Simulation summary

Re3Pd (space group P6_3/mmc)
functional: DFT-r2SCAN
quadrupole coupling size (Pd): 23.3 MHz
highest NQR line (Pd): 6.99 MHz

Nd2OSeF2 (space group P6_3/m)
functional: DFT-r2SCAN
hydrostatic bulk modulus: 88.8 GPa